chalcopyrite zinc silicon diarsenide | HSE06 hybrid DFT | calculated minimum direct energy gap: 1.77 eV | calculated E_g (with SOC): 1.70 eV; vs observed: smallest direct gap = 2.13 eV (chalcopyrite, 300 K, A transition, pseudodirect material), band gap = 1.7 eV (chalcopyrite, 298 K)
chalcopyrite GaAlAs2 | HSE06 hybrid DFT | calculated minimum direct energy gap: 2.08 eV | calculated E_g (with SOC): 1.97 eV | mass per unit volume: 4.46 g/cm³ | energy above the convex hull of competing phases: 4 meV atom⁻¹
MoBO3 (space group P6322, no. 182) | r2SCAN meta-GGA | calculated minimum direct energy gap: 2.23 eV
LiVRuSi (space group F-43m, no. 216) | HSE06 hybrid DFT | calculated minimum direct energy gap: 1.47 eV
GeS2 (space group P42/nmc) | HSE06 hybrid DFT | calculated minimum direct energy gap: 2.44 eV | calculated E_g (with SOC): 2.26 eV; vs observed: GeS2 (amorphous): optical gap = 3.2 eV (298 K, approximate)
WMoTe4 (space group P-6m2, no. 187) | HSE06 hybrid DFT | calculated minimum direct energy gap: 1.33 eV | mass per unit volume: 8.07 g/cm³ | energy above the convex hull of competing phases: 16 meV atom⁻¹
Zn5(NH3)2(NO3)2(OH)8 (space group C2/m) | HSE06 hybrid DFT | calculated minimum direct energy gap: 5.03 eV
PtHfO4 (space group Pnma, no. 62) | HSE06 hybrid DFT | calculated minimum direct energy gap: 3.60 eV
CsCuGeTe3 (space group P4cc, no. 103) | HSE06 hybrid DFT | calculated minimum direct energy gap: 1.42 eV | mass per unit volume: 4.62 g/cm³ | energy above the convex hull of competing phases: 33 meV atom⁻¹
SrGe2O5 (space group P-1) | HSE06 hybrid DFT | calculated minimum direct energy gap: 4.39 eV
digallium triselenide (space group P31, no. 144) | HSE06 hybrid DFT | calculated minimum direct energy gap: 1.96 eV | calculated E_g (with SOC): 1.91 eV | mass per unit volume: 4.92 g/cm³ | energy above the convex hull of competing phases: -14 meV atom⁻¹; vs observed: Ga2Se3 (phase not stated): band gap = 1.9 eV; Ga2Se3 (α, sphalerite, F-43m): smallest direct gap = 2.1 eV
LiBiS2 (space group Cmcm, no. 63) | HSEsol | calculated minimum direct energy gap: 1.85 eV | mass per unit volume: 5.20 g/cm³ | energy above the convex hull of competing phases: 19 meV atom⁻¹
Rb2ZrAs2 (space group P-4m2, no. 115) | HSE06 hybrid DFT | calculated minimum direct energy gap: 1.53 eV
MgZnS2 (space group P-4m2) | HSE06 hybrid DFT | calculated minimum direct energy gap: 3.82 eV
RhAsS (space group P213, no. 198) | HSE06 hybrid DFT | calculated minimum direct energy gap: 2.27 eV
Cs2PbGe (space group I-4c2, no. 120) | HSE06 hybrid DFT | calculated minimum direct energy gap: 1.21 eV | calculated E_g (with SOC): 1.07 eV